Compound	Space group	Case	Method	Remark	Electron effective mass m* [m₀]	experiment
ordered Cd0.5Zn0.5S0.75Se0.25	P3m1	uniaxial strain ε = +2.4% along [1-100]	PBE+D3	-	0.13	-
SnSiO4	C2	+2.4% biaxial strain in the (010) plane, other dimensions held	PBEsol	-	0.64	-
Cs2SiF6	Fm-3m	-	MS2	-	0.52	-
ordered LiZn0.25Cd0.75As	P-43m	at a pressure of 4 GPa	PBE	-	0.03	-
Ba2LaSbO6	R-3	+2% biaxial strain parallel to (0001)	r2SCAN	doubtful	0.69	-
spinel CdAl2O4	Fd-3m	-	PBE+D3(BJ)	-	0.29	-
La2BiAlO6	P-6m2	-	r2SCAN	doubtful	2.89	-
InGe2SbS5	-	sheet	AM05	-	0.22	-
cubic BaTiO3	Pm-3m	+1% uniaxial strain along [001]	GLLB-SC	-	0.74	BaTiO3 (P4mm): electron mass = 6.5 m_e (n-type)
15R-SiC	R3m	-0.75% biaxial strain parallel to (0001)	PBEsol	-	0.35	unstrained SiC (15R, R3m): electron mass = 1 m_e
Sn2HfS6	P-3m1	-2% biaxial strain parallel to (0001)	r²SCAN+D3(BJ)	-	0.52	-
antifluorite Be2C	-	-	TPSS	-	0.29	-
Hf2N2O	Imm2	-	PBE	-	0.73	-
Ti4Pt3NiGe4	R3m	-	r2SCAN	-	2.24	-
ordered Mo0.25W0.75Se2	-	2D sheet	PBEsol	doubtful	0.84	-
K6ZnSe4	P63mc	+1.5% biaxial strain in the (0001) plane	PBE	-	0.28	-
Sn3SSe5	R3	-	PBE+D3(BJ)	-	0.28	-
fluorite CaF2	-	+0.5% biaxial strain parallel to (111)	PBE	-	0.56	-
Sn2PtS5Se	-	2D sheet	PBE	doubtful	0.87	-
SrPbCl4	P4/nmm	-	r²SCAN+D3(BJ)	doubtful	0.63	-
HfZr3O8	C222	-	r2SCAN	-	0.67	-
K2ZnH2Br2	P4/mmm	-	PBE+D3	-	0.52	-
ordered Sn0.75Ge0.25O2	P3m1	-	PBE	-	0.25	-
Sr2BiNbO6	Amm2	-	r²SCAN+rVV10	-	0.83	-